Simulation summary

Crystal & System & Method & Remark & Result \\
\hline
As on Ga's site near the interface of Al2O3 on As-terminated In0.5Ga0.5As(001) & 5.4 Å into the In0.5Ga0.5As from interface 2, the lower As-terminated (001) face of In0.5Ga0.5As against Al2O3, at a site bonded to 4 As, Fermi level at the VBM of In0.5Ga0.5As, against grey As and α-Ga & HISS & one site in one model; a hybrid's energy for a metal is a doubtful reference; not checked against measurements & defect formation energy in charge state +2 1.65 eV; defect formation energy in charge state +1 1.82 eV; defect formation energy in charge state 0 2.27 eV; defect formation energy in charge state -1 3.47 eV \\
distorted cubic TaN(100) without adsorbates & surface N atom (bonded to 2 Ta, and to C of the adsorbate; 0.8 Å above the adsorbate-free surface's top heavy atom) beside reacted CF (split into C (on N and Ta) and F (on Ta)), coverage 0.65 × 10¹⁴ cm⁻² & r²SCAN+rVV10 & the thin slab distorts; the surface is metastable, as it has a lower form; other products may be lower & bond distance R(N–Ta) 2.05 angstrom; N–C bond length to the adsorbate 1.38 angstrom \\
reaction TiCpCl3* + SiH3* → TiCpCl2* + SiH3Cl* on Si/Ti-terminated Ti5Si3(0001) & - & optB88-vdW//rev-vdW-DF2 & the same calculation in rev-vdW-DF2 missed its lab check; the program warned about an electronic state & activation energy Ea (reference: reactants adsorbed separately) 2.13 eV \\
zinc-blende boron nitride & germanium at an interstitial site (Geᵢ), ground-state configuration along the migration path & DFT (r2SCAN) & a rival form or path lies close; not checked against measurements & lowest of the three principal elastic dipole components, charge +2, Fermi level pinned to the VBM (positive = lattice dilation) 40.6 eV; elastic dipole tensor, middle principal component, q = +2, EF at VBM, positive if the defect expands the lattice 43.5 eV; most positive principal value of the elastic dipole tensor for charge state +2, Fermi level pinned at the VBM (positive for an expansive defect) 71.2 eV \\
unimolecular decomposition of SbH₂(NiPr₂)(g) to SbH(NiPr₂)(g) and H(g) & - & PBE0-D3(BJ)//ωB97X-D3(BJ) & not checked against measurements & bond dissociation energy at 0 K 2.49 eV \\
ZB ZnS(110) at a coverage of 1 H₂S per top-layer Zn (2/3 as H₂S*, 1/3 as SH* + H*) & band of the S-H stretch of hydrogen-bonded SH2 bonded to Zn (the higher in wavenumber of 2 such; one mode per cell), lateral cell size 1.2 nm² & r²SCAN+rVV10 & rough for a hydrogen-bonded group & 0→1 transition wavenumber (Morse oscillator estimate) 2079 cm⁻¹ \\
amorphous In-Ga-Zn oxide (In:Ga:Zn = 3:2:1) & O atom (neighbours Ga at 1.85 Å (which has 4 O), Ga at 1.93 Å (5 O), In at 2.17 Å (6 O)), defect-free, quenched sample 7, 1 eV broadening, energy scale calibrated to ZnO's measured peak & r²SCAN with a full core hole & not checked against measurements; a learned potential made the glass & maximum cross-section σ_max of the 1st of 3 O K-edge absorption peaks 1.19 Mb; σ_peak (O K-edge, 2nd of 3 peaks) 1.04 Mb; σ_peak (O K-edge XAS, peak 3 of 3) 0.64 Mb \\
4H-SiC (P63mc) with Cd on 2.78% of the Si sites (1.3×10²¹ cm⁻³) & periodic array of neutral dopants, site beside 4 C (hexagonal), at the undoped r2SCAN lattice, site symmetry 3m & DFT (r2SCAN) & not checked against measurements; another form is close in energy, and other methods may prefer it & average relative change in lattice parameter for an unconstrained cell 0.465 %; eigenstrain along the c axis 0.513 %; relative change in lattice parameter perpendicular to c at zero stress 0.442 %; linear lattice strain per unit dopant concentration 3.46 Å³; calculated ΔEg from dopant-induced strain only -0.003 eV \\
indium monoarsenide & tungsten dopant on an indium site (WIn), defect conc. 1E20/cm3, q = +1, 2 unpaired e⁻, excl. free-carrier scattering & PBEsol (partly with r²SCAN force constants) + T-matrix and Boltzmann transport & the same calculation in r2SCAN missed its lab check on dopants that give free carriers; leaves out scattering by the defect's spin or reorientation; the host's gap nearly or wholly closes in this functional & lattice thermal conductivity κL at 300 K in the mass-only approximation for defect scattering 16.6 W m-1 K-1 \\
a-ZrSiO₄ & one H2O molecule, at one cell's bottleneck, in a ring of 2 Zr, 4 Si and 6 O atoms, centred 2.05 Å from the nearest atom of the undisturbed glass, closest contact H to O 1.90 Å & PBE0-D3(BJ) on r²SCAN+rVV10 geometries & not checked against measurements; a learned potential made the glass; bonds of the glass change; for the intact gas, which may also react with the glass; one of the path's saddles is unconfirmed, so the barrier may be too low; a lower path may be missing & permeation barrier (highest point on the lowest-barrier path through the glass, relative to the free gas) 0.39 eV; bottleneck energy of the easiest diffusion path through the glass, relative to the most stable site 1.51 eV \\
pristine Cu(111) & band of the symmetric Si-C stretch of CH3 bonded to Si (one mode per cell) at the reacting site after the step SiMe3(NMe2) → SiMe3* + NMe2*, lateral cell size 0.9 nm² & DFT (PBEsol) & such values missed their lab check in r2SCAN+rVV10; the product may have lower forms & harmonic wavenumber 601 cm⁻¹ \\
pristine monoclinic ZrO₂(1̄11) & surface Zr atom (bonded to 6 O and H; 1.4 Å below the adsorbate-free surface's top heavy atom; one of 3 alike) beside intact adsorbed Si2H6, coverage 0.75 × 10¹⁴ cm⁻² & r²SCAN+rVV10 & at best metastable, as a reacted form is lower & smallest bonded Zr–O distance 2.11 angstrom; maximum Zr–O bond length 2.17 angstrom; bond distance R(Zr–H) 2.20 angstrom \\